With r2SCAN, we obtain for HoNiSn in P-62m an ε2^inter(0.5 eV) of 13, an ε2^inter(0.75 eV) of 8.6, an ε2^inter(1 eV) of 22, an ε2^inter(1.25 eV) of 41, an ε2^inter(1.5 eV) of 36 and an ε2^inter(2 eV) of 23.

With r2SCAN, we obtain for CGaTi3 in C2/m an ε2^inter(3 eV) of 13 and an ε2^inter(5 eV) of 10.

Calculations on NbRh6Ti5 in Immm with r2SCAN yield an ε2^inter(0.5 eV) of 55, an ε2^inter(0.75 eV) of 38, an ε2^inter(1 eV) of 58, an ε2^inter(1.25 eV) of 51, an ε2^inter(1.5 eV) of 39 and an ε2^inter(2 eV) of 26.

Calculations on Au6Zn2Al in C2/m with r2SCAN yield an ε2^inter(3 eV) of 9.1 and an ε2^inter(5 eV) of 4.5.

With r2SCAN, we obtain for Ca5PdGa2 in I4/mcm an ε2^inter(3 eV) of 4.8 and an ε2^inter(5 eV) of 4.4.

With r2SCAN, we obtain for GeNPdSr in P4/nmm an ε2^inter(3 eV) of 6.8 and an ε2^inter(5 eV) of 7.2.

Calculations on CaWB4 in Pbam with r2SCAN yield an ε2^inter(0.5 eV) of 34, an ε2^inter(0.75 eV) of 17, an ε2^inter(1 eV) of 15, an ε2^inter(1.25 eV) of 18, an ε2^inter(1.5 eV) of 12 and an ε2^inter(2 eV) of 17.

Calculations on TmS in Fm-3m with r2SCAN yield an ε2^inter(3 eV) of 1.4 and an ε2^inter(5 eV) of 2.5.

With r2SCAN, we obtain for BiRh4Sc3 in R-3m an ε2^inter(3 eV) of 11 and an ε2^inter(5 eV) of 15.

Calculations on AuLaSn2 in P21/m with r2SCAN yield an ε2^inter(3 eV) of 18 and an ε2^inter(5 eV) of 7.1.

With r2SCAN, we obtain for Ga4Ir2PdSr in R-3m an ε2^inter(0.5 eV) of 53, an ε2^inter(0.75 eV) of 27, an ε2^inter(1 eV) of 27, an ε2^inter(1.25 eV) of 23, an ε2^inter(1.5 eV) of 25 and an ε2^inter(2 eV) of 16.

Calculations on Ni3Si in Pm-3m with r2SCAN yield an ε2^inter(0.5 eV) of 19, an ε2^inter(0.75 eV) of 31, an ε2^inter(1 eV) of 55, an ε2^inter(1.25 eV) of 86, an ε2^inter(1.5 eV) of 55 and an ε2^inter(2 eV) of 30.

With r2SCAN, we obtain for Au4Ca2Ga3In in P-4m2 an ε2^inter(3 eV) of 5.4 and an ε2^inter(5 eV) of 6.0.

Calculations on NaSbPo2 in C2/c with r2SCAN+rVV10 yield an ε2^inter(3 eV) of 14 and an ε2^inter(5 eV) of 3.5.

With r2SCAN, we obtain for Ga4LaPd3 in P4/mmm an ε2^inter(3 eV) of 8.7 and an ε2^inter(5 eV) of 5.3.

With r2SCAN, we obtain for Rh3Zn8 in C2/m an ε2^inter(3 eV) of 11 and an ε2^inter(5 eV) of 8.5.

With r2SCAN, we obtain for Ag2GaSnSr in I4mm an ε2^inter(0.5 eV) of 38, an ε2^inter(0.75 eV) of 24, an ε2^inter(1 eV) of 12, an ε2^inter(1.25 eV) of 13, an ε2^inter(1.5 eV) of 14 and an ε2^inter(2 eV) of 12.

With r2SCAN, we obtain for Ag2La8Ni in C2/m an ε2^inter(0.5 eV) of 99, an ε2^inter(0.75 eV) of 70, an ε2^inter(1 eV) of 53, an ε2^inter(1.25 eV) of 40, an ε2^inter(1.5 eV) of 35 and an ε2^inter(2 eV) of 22.

Calculations on PdSbSr in P-6m2 with r2SCAN+rVV10 yield an ε2^inter(0.5 eV) of 0.61, an ε2^inter(0.75 eV) of 11, an ε2^inter(1 eV) of 19, an ε2^inter(1.25 eV) of 2.4, an ε2^inter(1.5 eV) of 0.63 and an ε2^inter(2 eV) of 7.5.

Calculations on Dy3InC in Pm-3m with r2SCAN yield an ε2^inter(0.5 eV) of 26, an ε2^inter(0.75 eV) of 19, an ε2^inter(1 eV) of 16, an ε2^inter(1.25 eV) of 15, an ε2^inter(1.5 eV) of 15 and an ε2^inter(2 eV) of 16.

With r2SCAN+rVV10, we obtain for AuS6Ta2 in C2/m an ε2^inter(0.5 eV) of 12, an ε2^inter(0.75 eV) of 14, an ε2^inter(1 eV) of 8.5, an ε2^inter(1.25 eV) of 5.3, an ε2^inter(1.5 eV) of 6.4 and an ε2^inter(2 eV) of 3.9.

With r2SCAN, we obtain for GeNiTm in Pnma an ε2^inter(0.5 eV) of 39, an ε2^inter(0.75 eV) of 18, an ε2^inter(1 eV) of 13, an ε2^inter(1.25 eV) of 16, an ε2^inter(1.5 eV) of 17 and an ε2^inter(2 eV) of 16.

Calculations on GaLa5Te4 in I4/m with r2SCAN+rVV10 yield an ε2^inter(3 eV) of 4.4 and an ε2^inter(5 eV) of 7.8.

Calculations on Zr3NiPd2Zn3 in P-62m with r2SCAN yield an ε2^inter(0.5 eV) of 106, an ε2^inter(0.75 eV) of 48, an ε2^inter(1 eV) of 30, an ε2^inter(1.25 eV) of 21, an ε2^inter(1.5 eV) of 25 and an ε2^inter(2 eV) of 25.

With r2SCAN, we obtain for AuCaCu in C2/m an ε2^inter(3 eV) of 7.3 and an ε2^inter(5 eV) of 4.3.

With r2SCAN, we obtain for Pt5RuSc6 in Cmmm an ε2^inter(3 eV) of 5.9 and an ε2^inter(5 eV) of 17.

With r2SCAN, we obtain for AlNi9Zr2 in P4/mmm an ε2^inter(3 eV) of 20 and an ε2^inter(5 eV) of 7.1.

With r2SCAN, we obtain for AuBiPd3 in P21/m an ε2^inter(0.5 eV) of 75, an ε2^inter(0.75 eV) of 59, an ε2^inter(1 eV) of 45, an ε2^inter(1.25 eV) of 33, an ε2^inter(1.5 eV) of 25 and an ε2^inter(2 eV) of 19.

With r2SCAN, we obtain for Al2IrSr in R3m an ε2^inter(3 eV) of 5.4 and an ε2^inter(5 eV) of 5.3.

Calculations on Ca2GePt4Zn3 in P-4m2 with r2SCAN yield an ε2^inter(3 eV) of 8.4 and an ε2^inter(5 eV) of 5.3.

With r2SCAN, we obtain for Ga8SnZn2 in Cmmm an ε2^inter(0.5 eV) of 139, an ε2^inter(0.75 eV) of 105, an ε2^inter(1 eV) of 81, an ε2^inter(1.25 eV) of 68, an ε2^inter(1.5 eV) of 48 and an ε2^inter(2 eV) of 28.

Calculations on Mn3Pt in P-4m2 with r2SCAN yield an ε2^inter(3 eV) of 17 and an ε2^inter(5 eV) of 8.6.